V₄Ni (C2/m), under biaxial strain of -3% in the (001) plane by r2SCAN → lowest optical phonon at the zone centre (negative if imaginary) 143.4 cm⁻¹
Nb₈AsP₇ (Cmm2), at p = 6 GPa by PBEsol → lowest optical phonon at the zone centre (negative if imaginary) 93.29 cm⁻¹
Zr₂CoIr₃In₂ (C222), under biaxial strain of +3% in the (010) plane by HSE06 → lowest optical phonon at the zone centre (negative if imaginary) 63.28 cm⁻¹
In₄BiSb₃ (P4̄3m), +0.8% axial strain in the [001] direction by vdW-DF2 → lowest optical phonon at the zone centre (negative if imaginary) 29.29 cm⁻¹